Formula; Space group; Functional; Calculated onset–gap separation (E_onset − E_gap) [eV]; Lowest photon energy with direct absorption coefficient α_dir ≥ 10 μm⁻¹ [eV]; Direct-transition absorption coefficient α(589 nm) [per μm]; Theoretical maximum power conversion efficiency of a 0.5 μm thick solar cell from direct absorption [%]
MgGeSb2; I-42d; r2SCAN+rVV10 shifted to the HSE06 gap; 0.20; 1.65; 40; 27.0
KIF; I4/mmm, tetragonal; r2SCAN shifted to the HSE06 gap + spin-orbit coupling; 0.54; 4.35; 0.17; 10.5